Simulation summary

Br₃Cs₂I₃Sn₂ [Pmmm, #47], (001)-plane biaxial strain: -1.5%
functional: PBE
mean in-plane stress (negative in compression): -0.748 GPa

F₇MnTa [P2₁/m, #11]
functional: PBE+U
a-axis lattice constant: 5.406 Å
b lattice parameter: 8.046 Å
unit-cell edge length c: 5.722 Å
cell angle beta (conventional cell): 93.90 °

rhombohedral GeTe
functional: rSCAN
lowest optical phonon frequency at Γ (imaginary shown as negative): 109.2 cm⁻¹

O₇Pb₃Ti₂ [I4/mmm, #139]
functional: r²SCAN
calculated lowest direct band-gap energy E_dir: 2.192 eV